First-principles data

## 3R-silver indium oxide, Cr at the Ag position (Cr(Ag)), 25% Cr doping
DFT-r2SCAN results
lattice constant a: 3.286 Å
lattice constant c: 18.86 Å
mean distance from the doped site to its 2 nearest neighbours: 1.994 Å
change in volume per atom: -0.398 %

## InGaS2 (P63mc)
r²SCAN+D3(BJ) results
lattice constant a: 3.712 Å
lattice constant c: 15.97 Å